Calculated properties

At the ωB97X-D3(BJ) level, IrCl(CO)3 + CH3CH2I → Ir(C2H5)ClI(CO)3 (gas phase, oxidative addition) shows a reaction entropy ΔSr (298 K, 1 bar) of -181.2 J/(mol K) and a vibrational zero-point term in ΔrH of 5.0 kJ mol⁻¹.
At the ωB97X-D3(BJ) level, the gas-phase abstraction Si(CH3)3(N(CH3)2) + F → Si(CH2)(CH3)2(N(CH3)2) + HF shows a reaction entropy ΔSr (298 K, 1 bar) of 22.7 J/(mol K) and a vibrational zero-point term in ΔrH of -11.3 kJ mol⁻¹.
According to PBE0-D3(BJ), the gas-phase reaction LaCp2Cl → LaCp2 + Cl (remark: not checked against measurements) has a ΔrS(298 K, 1 bar) of 125 J/(mol K).
According to ωB97X-D3(BJ), the gas-phase protolysis Ru(dmpd)2 + HI → Ru(dmpd)I + Hdmpd (Hdmpd: 2,4-dimethyl-1,3-pentadiene, dmpd: 2,4-dimethylpentadienyl) has a reaction entropy ΔSr (298 K, 1 bar) of 97.4 J/(mol K) and a vibrational zero-point term in ΔrH of 6.4 kJ mol⁻¹.
At the ωB97X-D3(BJ) level, the gas-phase abstraction HfF4 + SiCl3 → HfF3 + SiCl3F shows a reaction entropy ΔSr (298 K, 1 bar) of 3.5 J/(mol K) and a vibrational zero-point term in ΔrH of 2.3 kJ mol⁻¹.
At the PBE0-D3(BJ) level, the gas-phase reaction CuCp(PMe3) → CuCp + PMe3 (remark: this method missed its lab check) shows a ΔrS(298 K, 1 bar) of 144 J/(mol K).
According to ωB97X-D3(BJ), the gas-phase oxidative addition Ir(CH2CHCH2)(CO)2 + CH3OH → IrH(CH2CHCH2)(CH3O)(CO)2 has a reaction entropy ΔSr (298 K, 1 bar) of -177.3 J/(mol K) and a vibrational zero-point term in ΔrH of 2.2 kJ mol⁻¹.
According to ωB97X-D3(BJ), the gas-phase oxidative addition CuCp + SiH4 → CuH(SiH3)Cp (remark: a species has a lower, rearranged form; a species is a high-lying triplet, not what would really form) has a reaction entropy ΔSr (298 K, 1 bar) of -83.2 J/(mol K) and a vibrational zero-point term in ΔrH of -7.6 kJ mol⁻¹.
According to ωB97X-D3(BJ), the gas-phase ligand exchange MoO2(acac)2 + Al(CH3)2Cl → MoO2(acac)Cl + Al(acac)(CH3)2 (acac: acetylacetonate) has a reaction entropy ΔSr (298 K, 1 bar) of 5.3 J/(mol K) and a vibrational zero-point term in ΔrH of 1.3 kJ mol⁻¹.
At the ωB97X-D3(BJ) level, the gas-phase reaction MoH2Cp2 + cyclo[NHSiH2NHSiH2] → MoH(cyclo[NSiH2NHSiH2])Cp2 + H2 (second reactant: a molecular model of a silazane ring of two Si; surface modeled: silicon nitride) (remark: a structure keeps a stray imaginary mode) shows a reaction entropy ΔSr (298 K, 1 bar) of -44.0 J/(mol K) and a vibrational zero-point term in ΔrH of -18.6 kJ mol⁻¹.
According to ωB97X-D3(BJ), Al(CH3CH(CH3)O)(CH3O)(CH3)(g) + CH3OH(g) → Al(CH3CH(CH3)O)(CH3O)2(g) + CH4(g) has a reaction entropy ΔSr (298 K, 1 bar) of -33.3 J/(mol K) and a vibrational zero-point term in ΔrH of -0.1 kJ mol⁻¹.
At the ωB97X-D3(BJ) level, the bimolecular gas-phase exchange WHF5 + BH3 → WH2F4 + BH2F shows a reaction entropy ΔSr (298 K, 1 bar) of 5.1 J/(mol K) and a vibrational zero-point term in ΔrH of 6.3 kJ mol⁻¹.
According to ωB97X-D3(BJ), the reaction of SiI2(CH3)2 with HI to form SiI3CH3 and CH4 in the gas phase has a reaction entropy ΔSr (298 K, 1 bar) of -12.6 J/(mol K) and a vibrational zero-point term in ΔrH of 8.5 kJ mol⁻¹.
According to ωB97X-D3(BJ), the gas-phase abstraction reaction of O atoms with Nb(CH3O)5 to give Nb(CH3O)4(HCHO) and OH has a reaction entropy ΔSr (298 K, 1 bar) of 32.2 J/(mol K) and a vibrational zero-point term in ΔrH of -16.7 kJ mol⁻¹.
According to ωB97X-D3(BJ), the gas-phase oxidative addition IrH(CO)3 + Si2H6 → IrH(SiH3)2(CO)3 has a reaction entropy ΔSr (298 K, 1 bar) of -168.4 J/(mol K) and a vibrational zero-point term in ΔrH of 11.8 kJ mol⁻¹.
At the ωB97X-D3(BJ) level, the reaction of SiH3OCH3 with H2 to form SiH4 and CH3OH in the gas phase shows a reaction entropy ΔSr (298 K, 1 bar) of 15.9 J/(mol K) and a vibrational zero-point term in ΔrH of 14.0 kJ mol⁻¹.